{"formula": "KAg₃HgS₃", "sg": "P-6c2, no. 188", "xc": "r2SCAN+rVV10", "ΔE_f [eV atom⁻¹]": -0.39}
{"formula": "silicon diphosphide", "sg": "I-42m, no. 121", "xc": "r2SCAN+rVV10", "ΔE_f [eV atom⁻¹]": -0.03}